Simulation summary

crystal; case; functional; remark; result
HCOO adsorbed on Mo(321) in the presence of 1.2 preadsorbed ethylbenzene molecules per nm²; 1.67 nm² cell, PhEt: ethylbenzene; optB88-vdW//rev-vdW-DF2; the same calculation in rev-vdW-DF2 missed its lab check on clean surfaces; E_f [H2O(g)/CH4(g)/H2(g) reference] -0.64 eV
interstitial O near the interface of SiO2 on 4H-SiC(1-100); 0.0 Å into the 4H-SiC from interface 2, bonded to 2 Si at charge +1, bonded to 2 Si at charge -2, Fermi level at the VBM of 4H-SiC, against O2 molecules; HSE06 hybrid DFT; "one site in one model; the defect moves or rebonds away from this site; not checked against measurements"; "ΔHf (q = +1) -0.51 eV; ΔHf (q = 0) -0.60 eV; ΔHf (q = -2) 4.76 eV"
HCO* on Ru(0001) with C5H5 preadsorbed at 1.3 nm⁻²; surface cell area 1.59 nm²; optB88-vdW//rev-vdW-DF2; "the same calculation in rev-vdW-DF2 missed its lab check on clean surfaces; an adsorbed state may be short-lived"; E_f [CH4(g)/H2O(g)/H2(g) reference] 1.07 eV
O* on Si-terminated tetragonal WSi2(112) with additional Si preadsorbed at a coverage of 14.5 nm⁻²; surface cell area 1.24 nm²; r²SCAN+rVV10//rev-vdW-DF2; "the same calculation in rev-vdW-DF2 missed its lab check on clean surfaces; the surface itself rearranges; the layer rearranges into a lower form than its reference; an adsorbed state may be short-lived; the search may have missed a lower arrangement of the layer"; "formation energy ΔEf with respect to gaseous H2O and H2 -1.69 eV; adsorption energy difference from the bare surface (positive if weaker) -0.62 eV"